DFT results

| Crystal | Symmetry | System | Functional | Remark | Result |
|---|---|---|---|---|---|
| oxygen vacancy in TiN(001)/amorphous SiO2/TiN(001) capacitor stack with 1.7 nm⁻² of additional oxygen | - | d = 2.0 Å from the electrode's outermost plane, interface 1, 2 Si + 1 Ti coordination, 8.6×10¹³ cm^-2 | r²SCAN | one site in one model; not checked against measurements | E_f at the electrode's E_F (O2 molecule reference) 5.59 eV; energy of O uptake by the electrode from this site onto an interior N site, the N relocating towards or into the interface (negative when downhill) 3.70 eV; O scavenging energy with this site's O substituting at an already empty N site in the electrode (negative = energy gain) 0.89 eV; reaction energy for moving this site's oxygen atom to the nearer interface (negative = exothermic) 1.63 eV |
| amorphous In-Ga-Zn-O (In:Ga:Zn = 2:1:2) | - | O atom (bonded to 2 In and 1 Zn; 2.79 Å from the defect) at an O vacancy holding one H (charge -1; as H on metal; the missing O was bonded to 1 In, 1 Ga and 1 Zn; nearest metals Ga at 1.9 Å, Zn at 1.9 Å, In at 2.2 Å, In at 3.5 Å and Ga at 3.5 Å) | HSE06 on r²SCAN geometries | such values missed their lab check; a learned potential made the glass; it may ionize in a larger cell; metals trap two of the electrons, and in HSE06 such forms are almost never as stable as charge +1 | ¹⁷O quadrupolar coupling constant C_Q 5.11 MHz |
| gas-phase dissociative electron attachment e⁻ + MoOCl(NEt2) → MoO(NEt2)⁻ + Cl | - | - | ωB97M-V//ωB97X-D3(BJ) | not checked against measurements; a ground state's spin is unsure | 0 K thermochemical limit for the reaction 3.64 eV |
| SiMe4 adsorbed on bare NiAl(110) | - | molecular adsorption, coverage 1.08 nm⁻² | r²SCAN+rVV10 | - | closest nonbonded contact between adsorbate H and surface Ni 2.79 angstrom |
| missing N atom near the interface of a SiO2 film on GaN(1-100) | - | depth 3.4 Å in GaN from interface 2, 4 Ga nearest neighbours | HSE06 | one site in one model | net spin polarization N↑ − N↓ in charge state -1 0.00 Bohr magnetons; d(Ga–Ga), shortest across the vacancy in the -1 charge state 2.65 angstrom |
| gaseous ZnMe(NC4H8)⁻ | - | doublet, anion of: methyl(pyrrolidino)zinc | ωB97X-D3(BJ) | the ion is at best metastable | centre-to-ligand Zn–C distance 2.031 angstrom; distance between Zn and N 1.926 angstrom; ∠C–Zn–N 123 ° |
| MgO | - | substitutional phosphorus on the magnesium site, net charge +3 per defect, number density 1 x 10^20/cm^3, scattering by free charge carriers excluded | r²SCAN + T-matrix and Boltzmann transport | this method missed its lab check on dopants that give free carriers; the defect's scattering is probably a little low | lattice thermal conductivity at 300 K with defect scattering from force-constant changes only 42.1 W/m-K |
| amorphous Al2O3 with 7.2 OH per nm² | - | inhibitor layer of N,N-dimethylaniline (bound by PhNMe2 → PhNMe2*), 1.11 nm² cell | HSE06-D3(BJ)//r²SCAN+rVV10 | r2SCAN+rVV10 missed its lab check on layers' densities and losses; another form might fill its gaps; one patch of a glass that a learned potential made; the slab has a lower form; this layer may not form | mean reaction energy of the molecules added between 0 and 0.9 per nm² -1.43 eV |
| V2N | P-31m | W dissolved, rich limits from the elemental reference phases or the onset of spontaneous vacancy formation, neglecting secondary compound phases | r²SCAN | this method missed its lab check; this route is in doubt | equilibrium activation energy Q for diffusion via V vacancies in the V-rich limit, measured from its lowest-energy site 5.92 eV; equilibrium activation energy for diffusion by the V vacancy mechanism, relative to its most stable site (N-rich limit) 4.28 eV |
| In-doped SrTiO3 perovskite with 1 In on Ti sites and 1 interstitial hydrogen per 4 f.u. | - | most stable configuration found, fully relaxed, P1 symmetry, pseudocubic a ≤ b ≤ c | PBEsol | not checked against measurements; omits the quantum motion that keeps real SrTiO3 non-polar; includes local shifts around the defects | average polar displacement of Ti along a 0.009 angstrom; b component of the average Ti polar displacement 0.032 angstrom; average polar displacement of Ti along c 0.119 angstrom |
| aqueous Si-O scission with F⁻ as the etching species (Si(OSiH3)2(OH)-OH cluster for SiO2) | - | 3 added explicit waters, c(etchant) = 1 mol/L, associative path instead of the lowest path located | DLPNO-CCSD(T)/CBS//B3LYP-D4 plus ωB97M-V/SMD solvation | this method missed its lab check | ΔG‡ at 25 °C (maximum rise in G from the reactants or any prior minimum) 98.2 kJ mol⁻¹ |
| PH3(a) → PH2(a) + H(a) on the Ir(111) facet | - | - | rev-vdW-DF2 | the saddle is mainly another motion than the bond's breaking | d_TS(P-H), breaking bond 1.47 angstrom; imaginary frequency of the transition state (magnitude, rigid slab) 175 cm-1; Q_ads^TS (Bader, net) 0.31 e; ΔZPE‡ (forward) -0.05 eV |
| InGaZnO4 (amorphous, low density, 5.24 g/cm³) | - | Zn atom (bonded to 4 O; 3.33 Å from the defect) at an O vacancy (charge +2; the missing O was bonded to 1 Ga and 2 Zn; nearest metals Zn at 1.9 Å, Zn at 2.0 Å, Ga at 2.2 Å, Zn at 3.3 Å and Ga at 3.5 Å) | HSE06 on r²SCAN geometries | such values missed their lab check; a learned potential made the glass | ⁶⁷Zn quadrupole coupling constant (C_Q) -19.9 MHz |
| monoclinic ZrO2 | P21/c | vacancy of O, charge +1, spin 1/2, on the O site with 3 Zr at a mean 2.09 Å, about C1 symmetry, nucleus: Zr with 6 O at 2.04 to 2.26 Å, 3.47 Å from the atom with the most spin | HSE06 | - | Voronoi atomic spin population ρ 0.203 electrons; PAW-sphere s spin population of the atom 0.014 electrons; PAW-sphere p spin population of the atom 0.005 electrons; d-projected spin magnetization within the atom's PAW sphere 0.082 electrons; f component of the site's PAW-sphere spin magnetisation 0.001 electrons |
| Σ9 (771)/(-5-57)[1-10] asymmetric tilt grain boundary in diamond-cubic Si | - | - | r²SCAN | not checked against measurements | work of separation of the perfect crystal along the grain boundary planes 3.27 J m⁻² |
| γ-NiZrH3 | - | r2SCAN cell and atomic positions, with b > c > a | r²SCAN | - | ballistic conductance per unit area across the (111) plane 0.568 ×10¹⁵ S/m² |
| CH2COH(a) → CHCOH(a) + H(a) on the Ni(111) facet | - | - | optB88-vdW//rev-vdW-DF2 | not checked against measurements | reaction energy at infinite separation of the adsorbed species -0.56 eV |
| wurtzite-structure AlN containing 4.17 at.% calcium and 4.17 at.% titanium relative to total cations | - | stress-free, single Al44Ca2Ti2N48 special quasirandom structure, collective polarization reversal through the hexagonal-BN-like intermediate | r²SCAN+rVV10 | not checked against measurements | polarization switching barrier 202.5 meV per formula unit; ΔE(reversed − initial), same dopant site occupancy 5.0 meV per formula unit; P_s along c (ΔP/2) 130.9 μC/cm2 |
| adsorbed CHCHCHC on Rh(211) | - | - | optB88-vdW//rev-vdW-DF2 | the same calculation in rev-vdW-DF2 missed its lab check | ΔE_f [CH4(g)/H2(g) reference] 3.36 eV |
| B19 IrW | - | - | PBEsol | not checked against measurements | ballistic conductance per unit area across the (111) plane 1.05 ×10¹⁵ S/m²; orientation-averaged ballistic conductance per unit area 1.01 ×10¹⁵ S/m² |
| Br2-induced oxidation in water of the Ga–P linkage in a Ga(OH)2(H2O)–PH2 cluster representing GaP | - | 3 more waters included explicitly, 1 mol dm⁻³ etchant, oxidation proceeds stepwise | ωB97M-V/C-PCM//B3LYP-D4 | this method missed its lab check; the change with temperature is unreliable; rough, as its top isn't a saddle; the metal has fewer neighbors than in many solids, so may react far more easily than its film; the metal may hold too few waters; ωB97M-V's barriers on metals are below measured ones | base-10 logarithm of the per-bond Eyring rate in s⁻¹ at 80 °C and an etchant concentration of 1 mol L⁻¹ 11.1 |
| HfO2 in the tetragonal P42/nmc structure with Mg replacing 3.12% of the cations, charge-balanced by vacancies on 1.56% of the O sites | - | lattice-matched to the polar phase's (001) plane under -2% biaxial strain, own minimum-energy orientation, cation disorder from a single Hf31MgO63 SQS | r²SCAN | the same calculation in r2SCAN+rVV10 missed its lab check; the tetragonal cell is distorted, and is tetragonal only on average; the cell is held, and may deform if free; functionals disagree widely | average clamped static dielectric constant 28.6; zero-frequency relative permittivity along the film normal at constant strain, with the tetrad axis parallel to the normal 17.8; lowest principal static dielectric constant at constant strain 17.8; intermediate principal low-frequency dielectric constant at constant strain, ionic plus electronic 28.1; largest principal static ε_r at constant strain 39.8 |
| one Ru adatom on surface-alloyed Cu(100) (top-layer atomic ratio Ru:Cu = 1:3) | - | - | transition-state theory on PBEsol | not checked against measurements; the added element's arrangement is assumed | single-path hopping rate in the most favorable direction at 25 °C 6e-07 s⁻¹; single-path hopping rate in the most favorable direction at 100 °C 0.0038 s⁻¹; single-path hopping rate in the most favorable direction at 250 °C 80 s⁻¹; single-path hopping rate in the most favorable direction at 400 °C 20000 s⁻¹ |
| (CH3)3CNH2* → CH3C(CH2)(CH3)NH2* + H* on Mo(110) precovered with 3.6 PF3/nm² | - | slab area 1.12 × 10⁻¹⁴ cm² per cell | optB88-vdW//rev-vdW-DF2 | the same calculation in rev-vdW-DF2 missed its lab check on clean surfaces' barriers; any barrier to entering the layer is left out | apparent activation barrier, referenced to the gas-phase reactant -1.19 eV |
| monoclinic ZrO2, space group P21/c, with Y on 12.5% and Mo on 6.25% of cation sites | - | fully relaxed Zr26Y4Mo2O64 supercell, one special quasi-random structure | PBEsol | not checked against measurements | shortest axis of the pseudocubic unit cell 5.150 angstrom; second-longest pseudocubic lattice parameter 5.233 angstrom; length of the longest pseudocubic cell edge 5.300 angstrom |
| gas-phase reaction Zr(N(CH3)2)4 + cyclo[NHSiH2NHSiH2] → Zr(NHSiH2NHSiH2N(CH3)2)(N(CH3)2)3 | - | second reactant: a molecular model of a silazane ring of two Si; surface modeled: silicon nitride | transition-state theory with Eckart tunneling on PBE0-D3(BJ)//ωB97X-D3(BJ) | not checked against measurements; a structure keeps a stray imaginary mode; overstated, as the saddle lies below the reactants | log10 of the high-pressure-limit rate constant (cm³ molecule⁻¹ s⁻¹) at 100 °C -9.6; log10 of the high-pressure-limit rate constant (cm³ molecule⁻¹ s⁻¹) at 200 °C -9.8; log10 of the high-pressure-limit rate constant (cm³ molecule⁻¹ s⁻¹) at 300 °C -10.8; log10 of the high-pressure-limit rate constant (cm³ molecule⁻¹ s⁻¹) at 400 °C -11.6 |
| calcium-doped wurtzite ZnO (25% of cation sites) | - | (0001) film, +1% biaxial strain, one Zn36Ca12O48 SQS, single-domain | r²SCAN | not checked against measurements | elastic tensor component C11 171 GPa; elastic tensor component C12 110 GPa; elastic tensor component C13 96 GPa; elastic tensor component C33 131 GPa; elastic tensor component C44 39 GPa |
| gas-phase reaction PI3 + NH3 → PI2(NH2) + HI | - | - | ωB97M(2)//PBE0-D3(BJ) | not checked against measurements; the barrier from the reactants' complex may be much higher | one-step activation enthalpy at 298 K relative to the separated reactants 32.0 kJ mol⁻¹ |
| otherwise H-covered Ge(001)-2×1 | - | reaction Ge2H6(g) → GeH3* + GeH3* (dissociative adsorption; GeH3 goes to the Ge atom and GeH3 to the Si atom) at the two atoms of one dimer (bare Ge and bare Si), 2.56 nm² cell | HSE06-D3(BJ)//r²SCAN+rVV10 | not checked against measurements; other bonds change too; the product isn't quite the equation's | E(product) − E(separated reactants) -1.20 eV |
| amorphous In-Ga-Zn-O (In:Ga:Zn = 2:2:1) | - | hydroxyl's O at interstitial H (charge -1; with two electrons trapped on metals) | r²SCAN | such values missed their lab check; a learned potential made the glass; some sites may ionize in a larger cell; some sites aren't minima in HSE06; some sites include a lasting rearrangement of the glass; most sites are probably less stable than at charge +1 | average absolute ¹⁷O quadrupole coupling constant C_Q for the 5 sites where O is bonded to 2 In and 1 Zn 4.94 MHz; size of the quadrupole coupling C_Q of ¹⁷O (mean over the 6 sites where it's bonded to 3 In) 4.90 MHz; average absolute ¹⁷O quadrupole coupling constant C_Q for the 4 sites where O is bonded to 1 In and 1 Ga 6.23 MHz; size of the quadrupole coupling C_Q of ¹⁷O (mean over the 4 sites where it's bonded to 1 In, 1 Ga and 1 Zn) 5.29 MHz |
| isolated neutral Cu–Pb atom pair | - | energies in the center-of-mass system, classical scattering by the repulsive branch of the lowest state identified | scalar-relativistic ωB97M-V | not checked against measurements | momentum-transfer cross section at 100 eV 4.74 Å²; momentum-transfer cross section at 300 eV 3.08 Å²; momentum-transfer cross section at 1000 eV 1.73 Å²; momentum-transfer cross section at 3000 eV 0.959 Å² |
| monolayer NbOCl2 in the NbOI2 structure | - | in a form with the cell's two metals shifted opposite ways, on its own relaxed lattice | LDA | not checked against measurements | energy relative to the polar phase 1.57 meV per 8-atom cell |